Computed values

SrPtGe2Sb (space group I4mm) was studied in r²SCAN, where its ΔHf equals -0.6 eV/atom.